First-principles data

With vdW-DF-C09, we obtain for PtAg3Cu4 intermetallic [Pmm2] (under biaxial strain of +1% in the (100) plane) a calculated Eg of 0.00 eV.